Calculated properties

compound  case  theory  remark  result
freestanding (112)-oriented tetragonal ZrO2 (P42/nmc) thin film with a thickness of 8 cation layers  Miller indices referred to a 3.6 × 3.6 × 5.2 Å cell, 3 HCl adsorbed per 37 Å² surface cell on each side  r2SCAN+rVV10  not checked against measurements; the bare film is only metastable; it may have no barrier to the lower form; only metastable  average adsorption energy E_ads per HCl molecule, referenced to the clean slab (negative if favourable) -1.781 eV
a free-standing (100) film of 6 cation layers cut from polar orthorhombic (Pca21) Hf0.5Zr0.5O2  polar axis c, Hf and Zr in alternate planes, with 1 HF taken up on each face per 26 Å² cell  LDA on r2SCAN+rVV10 geometries  not checked against measurements; the bare film is only metastable  average adsorption energy E_ads per HF molecule, referenced to the clean slab (negative if favourable) -2.788 eV